At the DFT (r2SCAN) level, WPd12Al3 (space group P4/mmm, #123) shows a Bader partial charge averaged over W sites of 1.18 e, a Bader partial charge averaged over Pd sites of -0.52 e and a Bader partial charge averaged over Al sites of 1.70 e.

At the DFT (r2SCAN) level, Cu2TiAl (space group Fm-3m) shows a Bader partial charge averaged over Cu sites of -1.31 e, a Bader partial charge averaged over Ti sites of 1.34 e and a Bader partial charge averaged over Al sites of 1.28 e.